DFT results

| compound | space group | system | method | remark | result |
|---|---|---|---|---|---|
| bare Ru(0001) | - | Si atom (bonded to C and 3 Cl) of intact adsorbed Si(nPr)Cl3, coverage 0.99 per nm² | PBEsol ΔSCF on r2SCAN+rVV10 geometries | not checked against measurements; at best metastable, as a reacted form is lower | core-level Si 2p3/2 binding-energy shift (relative to Si bonded to C and 3 Cl in gaseous Si(nPr)Cl3, after adding the adsorbate-free surface's work function) -1.10 eV |
| OSG network (SiCOH) of composition Si₃₂C₁₆O₄₈H₃₂ whose bridging units are 25% CH₂ | - | one HF molecule, at the transition state in the bottleneck of one simulation cell, within a ring of 7 Si and 7 O, centered 2.42 Å from the nearest atom of the unperturbed glass, shortest contact H···O 1.59 Å | r2SCAN+rVV10 | the glass is a bond-switching model | Bader charge of the molecule -0.05 e; bond length in the molecule 0.954 Å; largest displacement of an atom of the glass 0.27 Å; strain energy of the glass 0.16 eV |
| the reaction CH2CC* + O* → CHCC* + OH* on Mo(111) | - | - | harmonic transition-state theory on optB88-vdW//rev-vdW-DF2 | the same calculation in rev-vdW-DF2 missed its lab check on barriers | log10 of the forward rate constant in s⁻¹ (200 °C, per site at unit coverages) 0.4; log10 of the forward rate constant in s⁻¹ (300 °C, per site at unit coverages) 2.6; log10 of the forward rate constant in s⁻¹ (400 °C, per site at unit coverages) 4.1; log10 of the backward rate constant in s⁻¹ (300 °C, per site at unit coverages) 7.3 |
| bare Cu(111) | - | bis(ethylcyclopentadienyl)ruthenium adsorbed on a full inhibitor layer of diethyl sulfide (bound by Et2S → C4H9S* + ½ H2; 2.7 per nm²), 1.48 nm² cell | r2SCAN+rVV10 | not checked against measurements | molecular adsorption energy (negative if bound) -0.65 eV |
| the gas-phase dissociation InH3(SMe2) → InH3 + Me2S | - | - | PBE0-D3(BJ)//ωB97X-D3(BJ) | not checked against measurements | bond dissociation energy at 0 K 0.68 eV |
| gas-phase dissociative electron attachment e⁻ + AsH(NHMe)2 → AsH(NHMe) + NHMe⁻ | - | - | CCSD(T)//ωB97X-D3(BJ) | not checked against measurements | thermochemical threshold energy at 0 K 2.21 eV |
| In₂O₃ in the amorphous phase | - | O atom (bonded to 4 In; to 3 In without the defect; 3.46 Å from the defect) at an O vacancy (charge +2; the missing O was bonded to 4 In; nearest metals In at 2.1 Å, In at 2.2 Å, In at 2.3 Å, In at 2.7 Å and In at 3.5 Å) | HSE06 on r2SCAN geometries | such values missed their lab check; a learned potential made the glass; the structure isn't a minimum in HSE06; includes a lasting rearrangement of the glass; the sign means little, as η is near 1 | quadrupole coupling C_Q of ¹⁷O 2.33 MHz |
| Al(CH₃)₃F* ⟶ Al(CH₃)₃* + F* at the Al-terminated (110) facet of γ-phase TiAl | - | - | RPBE//rev-vdW-DF2 | this method puts whole depositions too far uphill | reaction energy (each species adsorbed separately) 0.41 eV |
| gas-phase reaction SiH2I2 + HF → SiHFI2 + H2 | - | - | transition-state theory on PBE0-D3(BJ) | not checked against measurements; the barrier from the reactants' complex may be much higher | log10 of the rate per molecule in s⁻¹ under 100 Pa of the co-reactant (200 °C) -10.3; log10 of the rate per molecule in s⁻¹ under 100 Pa of the co-reactant (300 °C) -7.9; log10 of the rate per molecule in s⁻¹ under 100 Pa of the co-reactant (400 °C) -6.2 |
| the gas-phase dissociative electron attachment e⁻ + WO(NH2)2 → W(NH2)2 + O⁻ | - | - | B2GP-PLYP-D3(BJ)//ωB97X-D3(BJ) | not checked against measurements; a ground state's spin is unsure | thermochemical threshold energy at 0 K 6.93 eV |
| 4H-carborundum | - | interstitial Si (Siᵢ), 4H polytype, charge -1, spin 1/2, about C1 symmetry, nucleus: Si with 4 C at 1.88 to 1.92 Å, 2.91 Å from the atom with the most spin | HSE06 hybrid DFT | this charge is never the stable one | net spin on the atom (in its Voronoi cell) 0.047 electrons; net p spin on the atom (in its PAW sphere) 0.001 electrons; net d spin on the atom (in its PAW sphere) 0.010 electrons |
| bare TiSi₂ (001) substrate (C54 phase) | - | surface Ti atom (bonded to 8 Si, and to Cl and Ta of the adsorbate; level with the adsorbate-free surface's top heavy atom; one of 2 alike) beside reacted TaCl5 (split into Cl4Ta (on Si and Ti) and Cl (on Ti)), surface coverage 0.64 nm⁻² | PBEsol ΔSCF on r2SCAN+rVV10 geometries | its lab check passed, but had no case like this; the thin slab distorts; the surface is metastable, as it has a lower form; its calibration, in a metal, may not carry over; other products may be lower | core-level Ti 2p3/2 binding energy (from the Fermi level, calibrated to one measured line) 453.96 eV |
| a-C:H with 36 at.% H (modeled as C₉₆H₅₄) | - | one HCl molecule, static geometry at the minimum-energy site of one simulation cell, centre 2.78 Å from the closest atom of the guest-free glass, closest contact H···C = 2.22 Å | r2SCAN+rVV10 | the glass is a bond-switching model; for the intact gas, which may also react with the glass | Bader charge of the molecule -0.04 e; bond length in the molecule 1.309 Å; largest displacement of an atom of the glass 0.03 Å; strain energy of the glass 0.01 eV |
| N₂H₄ adsorbed on an α-cristobalite SiO₂(101) slab carrying 4.9 Si-CH₃ per nm² | - | molecular adsorbate, areal density 0.61 nm⁻² | r2SCAN+rVV10 | - | shortest nonbonded distance from adsorbate N to surface H 2.32 Å; largest change in N-N bond length on adsorption 0.009 Å; largest change in N-H bond length on adsorption 0.006 Å |
| gaseous C2F5CN | - | name: pentafluoropropionitrile | binary-encounter-Bethe (BEB) theory on Hartree-Fock orbitals with an ωB97M-V threshold | not checked against measurements; its ionization threshold is unsure | electron-impact ionization rate coefficient (Maxwellian electrons, kT = 2 eV) 2.3e-17 m³/s; electron-impact ionization rate coefficient (Maxwellian electrons, kT = 3 eV) 3.6e-16 m³/s; electron-impact ionization rate coefficient (Maxwellian electrons, kT = 5 eV) 4.1e-15 m³/s; electron-impact ionization rate coefficient (Maxwellian electrons, kT = 10 eV) 3.5e-14 m³/s |
| Pt | Fm-3m | interstitial F, most stable site, F next to 4 Pt, F taken from F2 gas | RPBE on rescaled r2SCAN geometries | not checked against measurements; run without spin, though r2SCAN would give the crystal moments | solution energy (without zero-point energy) 2.63 eV; solution energy (with zero-point energy from r2SCAN) 2.66 eV |
| free pair of neutral boron and nickel atoms | - | different orbitals for different spins, lowest state found | scalar-relativistic MP2 | unlike r2SCAN's | net number of unpaired spins (0.25 Å apart) 1 |
| RhHF₅* on Rh(111) | - | - | RPBE//rev-vdW-DF2 | the same calculation in rev-vdW-DF2 missed its lab check | formation energy (against Rh(s), HF(g) and H2(g)) 3.67 eV |
| an intermediate of the gas-phase oxidative addition Ru(CH2CHCHCH2)(CO)2 + SiH2Cl2 → RuH(CH2CHCHCH2)(SiHCl2)(CO)2 | - | singlet, with both the old and the new bonds | r2SCAN-D4//ωB97X-D3(BJ) | not checked against measurements | enthalpy at 298 K relative to the separated reactants -128.1 kJ/mol |
| amorphous In-Zn oxide (In:Zn = 2:1) | - | O atom (bonded to 2 In and 2 Zn; 3.09 Å from the defect) at an O vacancy holding two H (charge +2; as one H on metal and a hydroxyl; the missing O was bonded to 2 In and 2 Zn; nearest metals In at 2.0 Å, Zn at 2.1 Å, In at 2.7 Å, Zn at 3.3 Å and Zn at 3.4 Å) | r2SCAN meta-GGA | not checked against measurements; a learned potential made the glass; without the cell's charged background, about 0.2 eV higher per unit of positive charge; with the core hole its sign may differ | initial-state O 1s binding-energy shift (relative to its element's mean in the defect-free film) 0.18 eV; initial-state O 1s binding-energy shift (relative to the same atom without the defect) -0.09 eV |
| the gas-phase ion-pair formation e⁻ + AlCl3(thf) → AlCl3⁻ + THF⁺ + e⁻ | - | thf: tetrahydrofuran | ωB97M-V//ωB97X-D3(BJ) | not checked against measurements | thermochemical threshold energy at 0 K 9.59 eV |
| rhombohedral perovskite lanthanum aluminum oxide | - | diffusion of interstitial H, path: the lowest for long-range travel within one plane, charge -1 | GGA-PBEsol | not checked against measurements | migration barrier 1.02 eV |
| amorphous oxide with a metal composition of In:Ga:Zn = 4:1:1 | - | O atom (bonded to 3 In; 3.14 Å from the defect) at interstitial H (charge -1; as a hydroxyl; nearest metals Ga at 2.5 Å, Zn at 2.7 Å, In at 2.7 Å, Zn at 3.1 Å and In at 3.2 Å) | HSE06 on r2SCAN geometries | such values missed their lab check; a learned potential made the glass; it may ionize in a larger cell; metals trap two of the electrons, and in HSE06 such forms are almost never as stable as charge +1 | quadrupole coupling C_Q of ¹⁷O 6.53 MHz |
| near-interface Si dangling-bond defect backed by one Si and two O in SiO₂ on Si(001) (model 2) | - | 0.9 Å into the amorphous SiO2 from interface 1, total charge 0, reaction: Si-H + H′2 → Si-H′ + HH′ | r2SCAN meta-GGA | one path at one site in one model; the same calculation in HSE06 missed its lab check | forward barrier 2.24 eV; reverse barrier 2.35 eV; reaction energy (final less initial state) -0.11 eV |